Calculated properties

When intermetallic Au2Zn8In in C2/m, monoclinic is calculated with r²SCAN, the DOS(EF) (with SOC) is 0.24 per eV per atom. We ran r²SCAN on intermetallic ZrTi4Ga2 in Cmmm, orthorhombic and found that its magnitude of e²qQ/h at the Ga site is 19.4 MHz and its position of the highest-frequency peak in the gallium NQR spectrum is 10.3 MHz. When C20H20N4 in P-1, triclinic is calculated with r²SCAN+rVV10, the mean Bader effective charge QB of C is 0.20 e, the mean Bader effective charge QB of H is 0.04 e and the mean Bader effective charge QB of N is -1.20 e. We ran r²SCAN on La2Au5Ge3 (lanthanum gold germanide) in Ibam, orthorhombic and found that its 5d-projected local density of states at the Fermi level per eV per lanthanum atom is 0.68, its 4f-projected local density of states at the Fermi level per eV per lanthanum atom is 0.098, its 5d-projected local density of states at the Fermi level per eV per gold atom is 0.11, its 4s-projected local density of states at the Fermi level per eV per germanium atom is 0.035 and its 4p-projected local density of states at the Fermi level per eV per germanium atom is 0.40. We ran r²SCAN on intermetallic Y4MgGa3 in P4/mmm, tetragonal and found that its imaginary dielectric function ε2 (interband only) at 0.5 eV is 7.9, its imaginary dielectric function ε2 (interband only) at 0.75 eV is 16, its imaginary dielectric function ε2 (interband only) at 1 eV is 23, its imaginary dielectric function ε2 (interband only) at 1.25 eV is 31, its imaginary dielectric function ε2 (interband only) at 1.5 eV is 38 and its imaginary dielectric function ε2 (interband only) at 2 eV is 28. We ran r²SCAN+rVV10 on Na2Cu(C5O5)2·6H2O in P-1 and found that its shear elastic modulus is 12.2 GPa, its elastic modulus is 32.3 GPa, its Poisson's ratio is 0.32, its D_calc is 2.07 g/cm^3, its bulk modulus is 24.5 GPa and its elastic anisotropy (universal index) is 5.0. When CsRb2Cu3As2 (cesium rubidium copper arsenide) in R-3m, rhombohedral is calculated with r²SCAN+rVV10, the in-plane electron effective mass m*ab is 0.40 m_0 and the electron effective mass along the c axis is 0.43 m_0. When intermetallic Y3AuZn in Cmcm, orthorhombic is calculated with r²SCAN, the E_f is -0.51 eV atom⁻¹.